Simulation summary

Task: estimate the r2SCAN+rVV10 result for the reaction [C2H4S2]H* + Ru(EtCp)2 → [C2H4S2]Ru(EtCp)* + EtCpH (Ru(EtCp)2 = bis(ethylcyclopentadienyl)ruthenium) at a full inhibitor layer of 1,2-ethanedithiol (bound by ethanedithiol → C2H5S2* + ½ H2; 3.2 per nm²) on bare Ru(0001) (1.57 nm² cell) (remark: not checked against measurements).
Answer: transition-state level, with the zero of energy at the separated reactants 1.41 eV, transition-state energy relative to the adsorbed state 2.21 eV and E(adsorbed products) − E(separated reactants) 0.66 eV

Q: What does rev-vdW-DF2//r2SCAN+rVV10 give for the reaction [C4H10O3P]* + Mo(cht)(CO)3 → [C4H10O3P]Mo(cht)(CO)2* + CO (Mo(cht)(CO)3 = tricarbonyl(cycloheptatriene)molybdenum) at a full inhibitor layer of butylphosphonic acid (bound by BuPO3H2 + OH* → PC4H10O3* + H2O; 3.4 per nm²), less one molecule per cell, on amorphous SiO2 surface bearing 4.1 OH groups per nm² (1.45 nm² surface unit cell) (remark: not checked against measurements; an unconfirmed saddle; one patch of a glass that a learned potential made; the slab has a lower form)?
A: The transition-state level, with the zero of energy at the separated reactants is 0.70 eV and the transition-state energy relative to the adsorbed state is 1.28 eV.